First-principles data

1. GeSiO4 (space group P-421m), -1.2% biaxial strain in the (001) plane: PBEsol total energy per atom referenced to zero strain 3.869 meV atom⁻¹, average in-plane stress (σxx + σyy)/2 (tensile > 0) -5.655 GPa
2. 1T-HfS2 (space group P-3m1), -1% uniaxial strain along [11-20]: PET-OMat-S+D3(BJ) (machine-learned potential) total energy per atom referenced to zero strain 0.870 meV atom⁻¹, σ (uniaxial, tension positive) -1.339 GPa
3. MoTe2, freestanding sheet, +1.2% equibiaxial in-plane strain: PET-OMat-S (machine-learned potential) total energy per atom referenced to zero strain 3.354 meV atom⁻¹, mean in-plane 2D stress (positive = tensile) 1.197 N/m
4. MoReSe4, sheet, +1.6% uniaxial strain in its plane, at right angles to a shortest lattice vector, other dimensions held: SevenNet-0 (machine-learned potential) total energy per atom referenced to zero strain 1.660 meV atom⁻¹, in-plane uniaxial stress (+ tensile, − compressive) 1.022 N/m